rhombohedral GeTe, (0001) facet | DFT (r2SCAN) (remark: may be polar) | surface energy: 0.25 J/m²